Simulation summary

CsCl-type SiRu [No. 221], under biaxial strain of +1.6% in the (001) plane by PBEsol -> DOS near E_F (about ±0.2 eV) 0.124 states/eV per atom, ΔE vs. the undeformed cell 11.33 meV atom⁻¹, average in-plane stress (σ_xx + σ_yy)/2 (tensile > 0) 9.087 GPa
Pd₄FePt₃ [No. 139] by EAM (force field) -> C44 95.99 GPa